Calculated properties

Crystal; Symmetry; System; Functional; Volume per atom [Å³/atom]
ZrOSe; P4/nmm; -; HSE06; 14.8
Pd3Si2; R-3m; -; PBEsol; 14.1
La2MgZnN; P4/mmm; under 1.5 GPa pressure; LDA; 20.9
ReGa; P213; -; r2SCAN; 14.6